Calculated properties

crystal  space group  theory  crystal density [g/cm3]  decomposition energy (negative if stable) [meV/atom]  cohesive energy of the solid [eV/atom]  total DOS at the Fermi energy [per eV per atom]
HfMnNi6  P63/mmc  r2SCAN  10.17  82  4.96  0.45